r2SCAN predicts that the YSe2 (100) surface (space group P21/c) (top layer Se, then Y) has an outer atoms move out from slab middle (Se) of 0.10 Å.
r2SCAN gives the Sc4Co7Ge6 (110) surface (space group Im-3m) (top layer 2 Co, then 2 Ge) a work function of 4.42 eV.
r2SCAN with HSE06 band edges gives F on Te's site in LaAgOTe (space group P4/nmm) (in the growth that favours it most) (remark: further charges may be stable) a formation energy with Fermi level in mid gap of 1.92 eV.
r2SCAN gives the Nb4Co4Si7 (100) surface (space group I4/mmm) (top layer 2 Si, then Si) a work function of 4.82 eV.
r2SCAN+rVV10 predicts that the (10-12) surface of CaAl2Si2-type BaCd2As2 (space group P-3m1) (ending in As over Cd, from the bulk band edges) has an electron affinity of 3.52 eV.
HSE06 gives the La8Cu3O16 (010) surface (space group P1) (top layer 2 O, then La, from the bulk band edges) an ionization potential of 5.30 eV.
r2SCAN gives the Zr3Zn (110) surface (space group Pm-3n) (top layer Zn, then Zr) a work function of 4.06 eV.
r2SCAN with HSE06 band edges predicts that a F atom occupying a S lattice site in beta-CuSCN (space group P63mc) (remark: further charges may be stable) has a transition level above valence band (0/-1) of 1.22 eV and a transition level below conduction band (0/-1) of 1.98 eV.